crystal & theory & remark & rate per path of descending the step by a hop (25 °C) [s⁻¹] & rate per path of descending the step by a hop (100 °C) [s⁻¹] & rate per path of descending the step by a hop (250 °C) [s⁻¹] & rate per path of descending the step by a hop (400 °C) [s⁻¹] \\
\hline
Mn/Cu(111) (single adatom, B step, triangular microfacet) & transition-state theory on PBEsol with r2SCAN+rVV10's prefactor & the same calculation in r2SCAN+rVV10 missed its lab check on barriers & 320 & 30000 & 5.1e+06 & 8.9e+07 \\
Mo/Ru(0001) (single adatom, B step, triangular microfacet) & transition-state theory on r2SCAN+rVV10 with PBEsol's prefactor & this method missed its lab check on barriers; the slab's magnetism may be an artefact & 0.0023 & 2.5 & 7100 & 590000 \\